Calculated properties

1. interfacial Al in the Mo(110)/Ti-TiN(111) coincidence interface (Ti-terminated TiN), one impurity atom per 0.98 nm², near-coincidence match of 14:13 surface cells, in-plane rotation 0.8°, misfit accommodated by straining TiN 0.2% and -2.7%: r²SCAN (remark: this method missed its lab check; an idealized interface, with no sites tried inside the TiN) Rice-Wang change in the work of separation per solute atom (negative if embrittling) (solute on the Mo fracture surface) -0.64 eV, change in the work of separation per area (solute on the Mo fracture surface) -0.10 J/m²
2. a 2-atom Co cluster on bare Si(100), with buckled dimers (p(2×2)), lowest form found, unreacted with the surface: r²SCAN+rVV10 (remark: this method missed its lab check; an atom lies within the surface; the flat form isn't level; the reference is hcp Co, though this method puts fcc lower) energy per atom relative to the bulk metal 1.05 eV
3. amorphous InGaZnO4 of low density (5.24 g/cm³), Zn atom (bonded to 4 O at 1.89 to 2.11 Å), defect-free, quenched sample 6: HSE06 on r²SCAN geometries (remark: such values missed their lab check; a learned potential made the glass; the sign means little, as η is near 1) quadrupole coupling C_Q of ⁶⁷Zn -28.1 MHz
4. NH-covered Si-terminated tetragonal MoSi₂(112), supercell area of 1.24 nm²: RPBE//rev-vdW-DF2 (remark: not checked against measurements; the surface itself rearranges) mean formation energy per adsorbate (7.3 per nm², against NH3(g) and H2(g)) -0.07 eV, mean formation energy per adsorbate (9.7 per nm², against NH3(g) and H2(g)) 0.01 eV, mean formation energy per adsorbate (12.1 per nm², against NH3(g) and H2(g)) 0.11 eV, mean formation energy per adsorbate (16.9 per nm², against NH3(g) and H2(g)) 0.47 eV
5. hydroxylated β-Ga2O3(010), with 5.8 terminal OH and 5.8 bridging OH per nm², etch step *Ga + *OH + HF(g) → *Ga-F + H2O(g) (HF turning OH into H2O), cell area 1.37 nm²: r²SCAN+rVV10 (remark: not checked against measurements) adsorption energy before reaction (negative if bound) -0.89 eV, reaction energy (from the separated reactants to the separated products) -0.05 eV, reaction energy (from the separated reactants to the separated products, at the best site found) -0.42 eV, reaction energy (from the separated reactants to the adsorbed products, before desorption) -1.25 eV
6. SiC (4H polytype, (0001) surface, each top Si singly H-terminated), etch step (*C)2SiH2 + H(g) → (*C)SiH3 + *C• (H• breaking the Si-C back bond, from the Si side; once the site has reacted with 1 H2), cell area 0.98 nm²: r²SCAN+rVV10 (remark: not checked against measurements; on the hexagonally stacked one of this polytype's two terraces; other bonds change too) reaction energy (from the separated reactants to the product) -0.35 eV
7. clean (110) surface of molybdenum, reaction MoCl5 → MoCl4* + Cl* at a full inhibitor layer of trimethylamine (bound by NMe3 → C3H8N* + ½ H2; 3.3 per nm²), 1.54 nm² slab cell, gas phase at 10 Pa: transition-state theory on rev-vdW-DF2//r²SCAN+rVV10 (remark: not checked against measurements; the inhibitors move aside, over an unknown barrier; the product can fall back, so it assumes a further step that takes 1 s; with estimated vibrations) log10 of the net rate per site in s⁻¹, ignoring competing reactions (250 °C) 1.8, log10 of the net rate per site in s⁻¹, ignoring competing reactions (400 °C) 1.4, log10 of the net rate per site in s⁻¹, ignoring competing reactions (550 °C) 1.2
8. single Nb atom on freestanding pristine monolayer MoTe₂ in the 1H phase: RPBE on r²SCAN+rVV10 geometries (remark: the same calculation in r2SCAN+rVV10 missed its lab check) binding energy (at its deepest site, against the free atom, positive if bound) 4.53 eV
9. the 180° domain wall on (010) in polar orthorhombic (Pca21) Hf0.986Si0.014O2, with the tetragonal pattern kept and the polar layers in register, one random arrangement of 216 sites: r²SCAN+rVV10 lattice constant a (of a single domain) 5.228 Å, lattice constant b (of a single domain) 5.009 Å, lattice constant c (of a single domain) 5.043 Å
10. a-In-Zn-O (cation ratio In:Zn = 1:1), In atom (bonded to 6 O; 3.96 Å from the defect) at interstitial H (charge -1; as H on metal; nearest metals Zn at 1.7 Å, In at 1.9 Å, Zn at 2.5 Å, Zn at 3.2 Å and In at 3.3 Å): HSE06 on r²SCAN geometries (remark: such values missed their lab check, which had only other elements; a learned potential made the glass; usually not the lowest form at this charge) quadrupole coupling C_Q of ¹¹⁵In -167 MHz
11. a 2-atom Rh cluster on bare MgO(100), lowest form found, unreacted with the surface: PBEsol (remark: the same calculation in r2SCAN+rVV10 missed its lab check) binding energy per atom against isolated adatoms (positive if bound) 1.02 eV, energy to detach one atom as an isolated adatom 2.03 eV, energy per atom relative to the bulk metal 3.69 eV, binding energy per atom against free atoms (positive if bound) 2.99 eV
12. clean (0001) surface of ruthenium, tetrakis(ethylmethylamido)hafnium adsorbed on a full inhibitor layer of pyridine (bound by pyridine → pyridine*; 2.5 per nm²), less one molecule per cell,, 1.57 nm² slab cell, gas phase at 10 Pa: transition-state theory on r²SCAN+rVV10 (remark: not checked against measurements; with estimated vibrations) log10 of the equilibrium fractional coverage by the intact molecule, ignoring reactions (250 °C) -3.9